* gaseous FeO(OH)2, name: dihydroxooxoiron: ωB97M-V//ωB97X-D3(BJ) (remark: not checked against measurements; the double hybrid and the other functionals disagree) adiabatic electron affinity (EA_a) 2.85 eV
* gaseous Fe(OH), name: hydroxoiron: binary-encounter-Bethe (BEB) theory on Hartree-Fock orbitals with an ωB97M-V threshold (remark: not checked against measurements; Hartree-Fock's electronic state may differ from DFT's; a ground state's spin is unsure) Maxwellian-averaged ionization rate coefficient at an electron temperature of 2 eV 4.9e-16 m³/s, Maxwellian-averaged ionization rate coefficient at an electron temperature of 3 eV 2.5e-15 m³/s, Maxwellian-averaged ionization rate coefficient at an electron temperature of 5 eV 1.1e-14 m³/s, Maxwellian-averaged ionization rate coefficient at an electron temperature of 10 eV 4.5e-14 m³/s